Simulation summary

Crystal; Symmetry; Case; Functional; Remark; Energy of substitution [eV]
Hf6C5; C2/m; P substituting for C (site 3 of 3), 1 in 15; r²SCAN; -; 0.8
Hf3O8Ti; Fmm2, No. 42; Ta dopant on a Hf site (8-fold site), on 1 of 6 sublattice sites; MACE-MPA-0 (machine-learned potential); -; 2.2
GeSiW; I4mm, No. 107; As dopant on a Si site, on 1 of 9 sublattice sites; r²SCAN; doubtful: it includes the strain energy of another functional's geometry; 1.0
C2IY3; P-3m1, No. 164; N dopant on a C site, on 1 of 8 sublattice sites; PET-OMAD-S+D3(BJ) (machine-learned potential); -; -3.1
N4Ta3W; P-6m2, No. 187; vanadium dopant on a Ta site (site 2 of 2), on 1 of 12 sublattice sites; AM05; doubtful: it includes the strain energy of another functional's geometry; 0.0
Ga2InO6Sc; R3, No. 146; Cd dopant on a Ga site (site 1 of 2), on 1 of 8 sublattice sites; PET-OMat-S (machine-learned potential); -; 3.4
MoN3Nb2; P-6m2, No. 187; S dopant on a N site (next to 3 Mo and 3 Nb), on 1 of 12 sublattice sites; PET-OMAD-S (machine-learned potential); -; 1.9
C15 HfNi2; Fd-3m, No. 227; Ir dopant on a Ni site, on 1 of 16 sublattice sites; GGA-PBE; -; -0.8
Al2Ti; I41/amd, No. 141; Zn dopant on an Al site (next to 6 Al and 6 Ti), on 1 of 16 sublattice sites; PET-OMat-S (machine-learned potential); -; 0.3
Ge4Si5Sn; Imm2, No. 44; C dopant on a Ge site (next to 4 Ge), on 1 of 20 sublattice sites; GGA-PBE; -; 2.1
ω-tungsten diboride; -; C dopant on a B site (site 1 of 3), on 1 of 32 sublattice sites; GGA-PBE; doubtful: it includes the strain energy of another functional's geometry; 1.8
rock-salt zinc(II) oxide; Fm-3m, No. 225; S dopant on an O site, on 1 of 16 sublattice sites; GGA-PBE; -; 2.6
SnSiS4; P-4m2; As substituting for S (next to 2 Si), 1 in 16; rVV10; doubtful; 1.6
BeF2; P6222; Sb substituting for Be, 1 in 9; GGA-PBE; doubtful: it includes the strain energy of another functional's geometry; 5.4
Al2Mg3O6; R3m, No. 160; Sb dopant on a Mg site (site 2 of 3), on 1 of 12 sublattice sites; MACE-MPA-0 (machine-learned potential); -; 5.6
magnesium tantalate (MgTa2O6); Pmn21, No. 31; P dopant on an O site (site 4 of 4), on 1 of 24 sublattice sites; WC; doubtful: it includes the strain energy of another functional's geometry; 7.1
Si5C; I-4m2; B substituting for C, 1 in 5; r²SCAN; -; -0.6
Ag2PbSe4Sn; I-4, No. 82; Si dopant on a Sn site, on 1 of 4 sublattice sites; GGA-PBEsol; -; -0.2
InCu7O4; C2/m; N substituting for O (3-fold site), 1 in 8; revTPSS; doubtful: it includes the strain energy of another functional's geometry; 2.6
BiSbSe3; -; Ti dopant on a Bi site in a sheet, on 1 of 4 sublattice sites; MACE-MPA-0 (machine-learned potential); -; -1.5
HfSe8Zr3; -; Cl dopant on a Se site (site 2 of 6) in a sheet, on 1 of 24 sublattice sites; PET-MAD-S 1.6 (machine-learned potential); -; -0.7
Al4As3P; R3m, No. 160; Se dopant on a P site, on 1 of 4 sublattice sites; SCAN; doubtful: it includes the strain energy of another functional's geometry; 0.8
Al4Be5Fe2; C2/m, No. 12; Li dopant on a Be site (site 3 of 3), on 1 of 15 sublattice sites; vdW-DF-cx; doubtful: it includes the strain energy of another functional's geometry; 1.1
GeO6SnZn2; R3, No. 146; Al dopant on a Ge site, on 1 of 4 sublattice sites; GGA-PBEsol; -; -1.7
AsPS4Sb4; Cm, No. 8; Te dopant on a S site (site 4 of 4), on 1 of 12 sublattice sites; GGA-PBEsol; -; 0.6
pentatantalum trisilicide (Ta5Si3); Fmmm, No. 69; Sb dopant on a Si site (10-fold site), on 1 of 12 sublattice sites; optB88-vdW; doubtful: it includes the strain energy of another functional's geometry; 2.1
GeO8Si3; Immm, No. 71; Ag dopant on a Si site (site 1 of 2), on 1 of 9 sublattice sites; GGA-PBEsol; -; 10.3
InGa3Se3S; P3m1; Cl substituting for Se (site 1 of 3), 1 in 12; PBE+D3(BJ); -; 0.5
AsMg2Na2Sb; Pmma, No. 51; Te dopant on a Sb site, on 1 of 4 sublattice sites; PET-OMat-S (machine-learned potential); -; -0.4
Al3AsB2P4; R3m, No. 160; O dopant on a P site (site 2 of 4), on 1 of 16 sublattice sites; r²SCAN; doubtful; -2.5
AsGaIn3N3; Cm, No. 8; C dopant on a N site (site 2 of 3), biaxially strained by +1% in the ordered crystal's own (11-20) plane, 1 out of 12; GGA-PBEsol; doubtful; 1.8
In3GaP4; Amm2; Al substituting for Ga, 1 in 4; GGA-PBE; doubtful: it includes the strain energy of another functional's geometry; -0.5